Calculated properties

At the rev-vdW-DF2 level, N-precovered Ru(0001) (5.9 N per nm²) with adsorbed CH (surface cell area 1.02 nm²) shows a Bader net charge Q_ads of -0.40 e, a work function change upon adsorption, ΔΦ of -0.15 eV and a highest harmonic wavenumber of the adsorbate of 3017 cm-1.